At the G0W0@ωB97X-D3(BJ)//ωB97X-D3(BJ) level, gaseous Mo(O)Me (name: methyloxomolybdenum) (remark: not checked against measurements) shows a binding energy of occupied level 7 (counted from the highest, with levels of like energy grouped) of 12.8 eV, a binding energy of occupied level 8 (counted from the highest, with levels of like energy grouped) of 13.1 eV, a binding energy of occupied level 9 (counted from the highest, with levels of like energy grouped) of 13.2 eV, a binding energy of occupied level 10 (counted from the highest, with levels of like energy grouped) of 14.1 eV, a binding energy of occupied level 11 (counted from the highest, with levels of like energy grouped) of 14.2 eV and a binding energy of occupied level 12 (counted from the highest, with levels of like energy grouped) of 14.3 eV. According to DFT-r2SCAN, an O atom (bonded to 1 In, 1 Ga and 1 Zn; 2.86 Å from the defect) at interstitial H (charge -1; as H on metal; nearest metals In at 1.8 Å, Zn at 2.5 Å, Ga at 2.9 Å, In at 3.1 Å and Ga at 3.1 Å) in amorphous InGaZnO4 (cooled at 3 K/ps) (remark: such values missed their lab check; a learned potential made the glass; usually not the lowest form at this charge; includes a lasting rearrangement of the glass) has a quadrupole coupling C_Q of ¹⁷O of -3.68 MHz and a field-gradient asymmetry η of 0.78. At the DFT-r2SCAN level, copper atom occupying an interstitial hole at the (11-21) twin grain boundary in WC-type TaN (most energetically favourable site, 1 impurity atom per 0.66 nm²) shows a shortest Cu-N distance from the solute of 1.78 Å, a shortest Cu-Ta distance from the solute of 2.43 Å, a Bader charge of the Cu solute of 0.12 e, a Hirshfeld magnetic moment of the Cu solute of 0.00 μB and a Voronoi volume of the Cu solute of 11.2 Å³. According to optB88-vdW//rev-vdW-DF2, the reaction ScI3* → ScI2* + I* on Al/Sc-terminated Al3Sc(111) precovered with 10.3 Sc per nm² (1.16 nm² cell) (remark: the same calculation in rev-vdW-DF2 missed its lab check on clean surfaces' barriers; an adsorbed state may be short-lived; it may split as it lands; the saddle has no imaginary mode on a rigid slab) has an activation barrier from the adsorbed reactant of 0.15 eV. At the DFT-r2SCAN level, an O atom (bonded to 1 In and 3 Zn; 2.78 Å from the defect) at an O vacancy holding one H (charge +1; as H on metal; the missing O was bonded to 1 Ga and 3 Zn; nearest metals Zn at 2.0 Å, Zn at 2.2 Å, Ga at 2.3 Å, Zn at 2.7 Å and Zn at 3.3 Å) in amorphous In-Ga-Zn-O (In:Ga:Zn = 2:1:2) (remark: such values missed their lab check; a learned potential made the glass; the sign means little, as η is near 1) shows a quadrupole coupling C_Q of ¹⁷O of -2.90 MHz and a field-gradient asymmetry η of 0.99. At the ωB97M-V/C-PCM//B3LYP-D4 level, the aqueous reaction between the NH₂O⁻ anion and Si(OH)₂F-CH₂SiH₃ (a cluster analogue of SiC or SiCO) that breaks the Si–C linkage (3 added explicit waters, c(etchant) = 1 mol/L, along the associative path) (remark: this method missed its lab check; the change with temperature is unreliable; B3LYP-D4 and ωB97M-V disagree, so the saddle may be misplaced) shows a log10 of the Eyring rate per bond in s⁻¹ (80 °C, 1 mol/L of etchant) of -8.4. At the DFT-HSE06 level, Bi substituting for P in InAl₃P₄ in P-43m (ordered alloy) shows an emission width at 300 K (electron capture at charge +1) of 0.30 eV. At the r2SCAN+rVV10 level, F₂ adsorbed on hydroxylated β-Ga₂O₃(010) with 5.8 terminal OH and 5.8 bridging OH per nm² (adsorbed as the whole molecule, 0.73 per square nanometre) (remark: partly dissociated, with a bond stretched by over 18%; at best metastable, as a reacted form is lower in r2SCAN+rVV10) shows a shortest bond from adsorbate F to surface O of 1.87 Å, a shortest hydrogen bond (O-H···F, from the surface's H to the acceptor) of 1.70 Å and a largest change in F-F bond length on adsorption of 0.257 Å. According to LAK + defect scattering theory, an O interstitial defect complexed with the Y vacancy in Al₃Y in P6₃/mmc (remark: not checked against measurements) has a residual resistivity in the dilute limit (averaged over directions) of 59.9 μΩ cm per at.%. According to transition-state theory on r2SCAN+rVV10, the reaction O-WCl4* + Si2H6 → O-WHCl3* + SiH2(SiH3)Cl (ligand swap with a co-reactant; following O-H* + WCl5 → O-WCl4* + HCl; the grafted W is bonded to one O and one OH of the surface) on alpha-cristobalite SiO₂ (101) surface, single silanol coverage 4.9 /nm² (surface cell area 1.63 nm²) (remark: not checked against measurements; the reference surface relaxed to a lower form) has a log10 of the rate constant of crossing the barrier in s⁻¹ (from the adsorbed state, 300 °C) of 4.7 and a log10 of the rate constant of crossing the barrier in s⁻¹ (from the adsorbed state, 400 °C) of 5.9. According to PBE0-D3(BJ)//ωB97X-D3(BJ), the reactant complex of the gas-phase silylation Cu(iPr-amd) + Si2Cl6 → Cu(SiCl3) + SiCl3N(C(CH3)(NCH(CH3)2))(CH(CH3)2) (singlet; iPr-amd: N,N'-diisopropylacetamidinate) (remark: not checked against measurements) has an enthalpy at 298 K relative to the separated reactants of -140.1 kJ/mol. According to DFT-r2SCAN, Pd at the coincidence interface of Mo(110) with Ru(0001) (most stable site, one solute atom per 1.05 nm², matched at 15:16 surface cells, rotated by 24.7°, Ru strained by 3% and 0.9%) (remark: an idealized interface, with no sites tried inside the Ru) has a shortest Pd-Ru distance from the solute of 2.58 Å, a shortest Pd-Mo distance from the solute of 2.63 Å, a Bader charge of the Pd solute of -0.77 e and a Voronoi volume of the Pd solute of 16.2 Å³. At the r2SCAN on r2SCAN+rVV10 geometries level, the adsorbed product of the step O-H* + O-TiI3* → (O)2TiI2* + HI (earlier: TiI4 binds at O-H and loses I as HI) on OH-terminated anatase TiO₂(001) (4.7 terminal OH nm⁻²) (θ = 0.78 nm⁻²) (remark: the real surface's full reconstruction is left out; the product may have lower forms) shows a shift of the vacuum level by the adsorbate (relative to the adsorbate-free surface) of 0.16 eV. At the PBEsol on r2SCAN geometries level, Be impurity in TaC (tantalum monocarbide) in Fm-3m (rich limits from the elemental reference phases or the onset of spontaneous vacancy formation, neglecting secondary compound phases) (remark: the same calculation in r2SCAN missed its lab check; this route is in doubt) shows an equilibrium activation energy of diffusion by Ta vacancies, from its most stable site (Ta-rich) of 8.34 eV and an equilibrium activation energy of diffusion by Ta vacancies, from its most stable site (C-rich) of 7.21 eV. According to LAK on r2SCAN geometries, an O atom (bonded to 1 Ga and 3 Zn; 3.77 Å from the defect) at an O vacancy holding one H (charge +1; as H on metal; the missing O was bonded to 1 Ga and 3 Zn; nearest metals Zn at 1.6 Å, Ga at 2.3 Å, Zn at 2.5 Å, Ga at 3.0 Å and Zn at 3.2 Å) in amorphous In-Ga-Zn-O (In:Ga:Zn = 1:3:6) (remark: such values missed their lab check; a learned potential made the glass) has a quadrupole coupling C_Q of ¹⁷O of -2.95 MHz. According to DD-r2SCAN, the Al vacancy complexed with a H interstitial defect in cubic aluminum arsenide (lowest-energy structure taken separately for each charge) (remark: the spin is unsure; not checked against measurements) has a transition level above valence band (0/-1) of 0.79 eV, a pressure coefficient of the transition level's height above the valence band (0/-1) of -16 meV/GPa and a pressure coefficient of the transition level's depth below the conduction band (0/-1) of -3 meV/GPa. According to DFT-r2SCAN, an O atom (bonded to 1 In, 1 Ga and 2 Zn; 3.22 Å from the defect) at an O vacancy holding one H (charge -1; as H on metal; the missing O was bonded to 1 In and 3 Zn; nearest metals Zn at 1.7 Å, Zn at 1.9 Å, Zn at 2.0 Å, In at 2.4 Å and Zn at 3.6 Å) in amorphous In-Ga-Zn-O (In:Ga:Zn = 1:1:4) (remark: not checked against measurements; a learned potential made the glass; it may ionize in a larger cell; metals trap two of the electrons, and in HSE06 such forms are almost never as stable as charge +1; includes a lasting rearrangement of the glass; without the cell's charged background, about 0.2 eV higher per unit of positive charge; with the core hole its sign may differ) has an initial-state O 1s binding-energy shift (relative to its element's mean in the defect-free film) of 0.56 eV and an initial-state O 1s binding-energy shift (relative to the same atom without the defect) of 0.06 eV. At the G0W0@ωB97X-D3(BJ)//ωB97X-D3(BJ) level, gaseous TiCl3(Me-amd) (name: trichloro(N,N'-dimethylacetamidinato)titanium) (remark: not checked against measurements) shows a binding energy of occupied level 13 (counted from the highest, with levels of like energy grouped) of 15.5 eV, a binding energy of occupied level 14 (counted from the highest, with levels of like energy grouped) of 16.5 eV, a binding energy of occupied level 15 (counted from the highest, with levels of like energy grouped) of 17.1 eV, a binding energy of occupied level 16 (counted from the highest, with levels of like energy grouped) of 18.2 eV, a binding energy of occupied level 17 (counted from the highest, with levels of like energy grouped) of 21.9 eV and a binding energy of occupied level 18 (counted from the highest, with levels of like energy grouped) of 23.8 eV. At the harmonic transition-state theory on r2SCAN+rVV10//rev-vdW-DF2 level, chlorine transfer to the surface (Ti(CH₃)Cl₃* → Ti(CH₃)Cl₂* + Cl*) on Si-terminated C54-TiSi₂(111) with an initial I adatom density of 5.9 nm⁻² (1.36 nm² surface supercell) (remark: the same calculation in rev-vdW-DF2 missed its lab check on clean surfaces' barriers; an adsorbed state may be short-lived; the layer has a lower arrangement that the search missed; may be too fast, as any rise to the separated fragments isn't counted) shows a log10 of the forward rate constant in s⁻¹ (200 °C) of 7.9, a log10 of the forward rate constant in s⁻¹ (300 °C) of 8.6 and a log10 of the forward rate constant in s⁻¹ (400 °C) of 9.0. According to r2SCAN+rVV10//rev-vdW-DF2, H₂ adsorbed on the Ir(111) surface precovered with 7.8 × 10^14 Cl atoms/cm² (1.03 nm² surface supercell) (remark: the same calculation in rev-vdW-DF2 missed its lab check on clean surfaces; the search may have missed a lower arrangement of the layer; it binds differently on the clean surface) has a change in adsorption energy from the clean surface (positive if weaker) of -0.31 eV. At the rev-vdW-DF2//r2SCAN+rVV10 level, the reaction H2O(g) + Cl* → OH* + HCl(g) (exchange with a surface group; the molecule's H atom bonds to the surface group's Cl atom, and the rest of the molecule stays on the surface) at a surface Al atom on otherwise clean AlN(11-20) (an adjacent nitrogen terminated by hydrogen, lateral cell area 1.07 nm²) (remark: not checked against measurements) shows an adsorption energy before reaction (negative if bound) of -1.97 eV and a reaction energy (from the separated reactants to the separated products) of 0.40 eV. According to RPBE//rev-vdW-DF2, SiH₂Cl₂(ads) → SiHCl₂(ads) + H(ads) on Si-terminated CoSi₂(111) at an EtCp precoverage of 3.4 nm⁻² (1.49 nm² surface supercell) (remark: the layer has a lower arrangement that the search missed; the barrier may be too high, as the path starts above the reactants' lowest state; DFT didn't follow the whole path; the clean surface's cell may differ in width; the clean surface's value is doubtful) has an energy of the transition state less that on the clean surface, both relative to the gas of 0.52 eV. According to HSE06-D3(BJ)//r2SCAN+rVV10 with a ωB97M-V cluster correction, the etch step (*Si)(*SiH)2SiI + I2(g) → (*Si)(*SiH)SiI2 + *SiHI (I2 breaking the Si-Si chain bond) on H-covered Si(110) with one adatom bound to each topmost Si (1.25 nm² supercell) (remark: r2SCAN+rVV10 missed its lab check on barriers; a lower path may exist) has an activation barrier (from the adsorbed state) of 2.29 eV, a transition-state energy (relative to the separated reactants) of 1.88 eV and a reverse barrier of 0.74 eV. According to r2SCAN-D4//ωB97X-D3(BJ), the gas-phase ligand-exchange reaction TaI₅ + BCl₃ → TaClI₄ + BCl₂I (remark: not checked against measurements) has a transition-state enthalpy at 298 K (relative to the separated reactants, singlet path, step 1 of 2) of 11.8 kJ/mol. According to r2SCAN molecular dynamics, a PKA on the N sublattice of Si₃N₄ (silicon nitride) (β-Si3N4 structure, on a threefold axis, bonded to 3 Si, 182-atom cell at 0 K) (remark: not checked against measurements) has a mean threshold displacement energy (for any lasting damage, over 6 random directions) of 22.5 eV, a mean threshold displacement energy (for a Frenkel pair, not necessarily of the struck atom, over 6 random directions) of 25.2 eV and a lowest threshold displacement energy (for a Frenkel pair, not necessarily of the struck atom, of 12 directions tried) of 15.0 eV. According to HSE06-D3(BJ) on r2SCAN+rVV10 geometries, a bilayer of ZrSSe (Se-Zr-S from the bottom) on GaSe in AbbA CaB stacking (sites lettered from the bottom, anions in capitals, strained to a common lattice) (remark: not checked against measurements) has an electrostatic potential step (vacuum above minus below) of 86.3 mV. According to DFT-HSE06, one H atom captured in an O vacancy in a-InSiZnO_x (In:Si:Zn = 3:1:2) (remark: a learned potential made the glass; not checked against measurements; leaves out levels buried in the valence band; some of its traps are shallow in r2SCAN, and may ionise in a larger cell) has a standard deviation over sites of the filled Kohn-Sham defect level (charge -1) of 0.33 eV. According to RPBE, an O vacancy near the interface of orthorhombic HfO₂(100) on amorphous SiO₂ (1.8 Å into the orthorhombic HfO2 from interface 1, total charge 0, reaction: the O vacancy + H2 → 2 H on its cations) (remark: one path at one site in one model; an end point may not be fully relaxed; the path dips below its end; not checked against measurements) has a reaction energy (final less initial state) of -0.90 eV. At the rev-vdW-DF2 level, the reaction MoOF4* → MoOF3* + F* on Mo(110) precovered with 10.7 Si per nm² (1.12 nm² cell) (remark: this method missed its lab check on clean surfaces' barriers) shows an activation barrier from the adsorbed reactant of 0.06 eV and an energy of the transition state relative to the gas-phase reactant of -0.76 eV. According to r2SCAN+rVV10//rev-vdW-DF2, the step SiH₂Cl₂* → SiHCl₂* + H* on Cl-precovered CsCl-type RuSi(110) (Ru/Si termination, 7.2 Cl nm⁻²) (0.97 nm² surface supercell) (remark: not checked against measurements; the layer rearranges into a higher form than its reference, and a lower one may exist; an adsorbed state may be short-lived) has a reaction energy (each species adsorbed separately) of 0.03 eV. According to harmonic transition-state theory on rev-vdW-DF2, the loss of one H atom from adsorbed Si₂H₆ to the Ru(0001) surface, leaving SiH₃SiH₂* and H*, at a chlorine precoverage of 5.9 atoms per nm² (1.02 nm² surface supercell) (remark: this method missed its lab check on clean surfaces' barriers; an adsorbate has partly split; it may split as it lands) has a log10 of the forward rate constant in s⁻¹ (200 °C) of 13.0, a log10 of the forward rate constant in s⁻¹ (300 °C) of 13.1 and a log10 of the forward rate constant in s⁻¹ (400 °C) of 13.1. According to DFT-r2SCAN, NiSi₂ (nickel disilicide) in Fm-3m (fluorite phase, (001)[100] shear deformation with the remaining strain components free to relax) has a strain energy (at 1.4% shear strain) of 0.8 meV/atom, a strain energy (at 3.5% shear strain) of 4.8 meV/atom, a strain energy (at 7% shear strain) of 16.9 meV/atom, a strain energy (at 10.5% shear strain) of 35.1 meV/atom, a strain energy (at 14% shear strain) of 58.9 meV/atom and a strain energy (at 17.5% shear strain) of 88.0 meV/atom.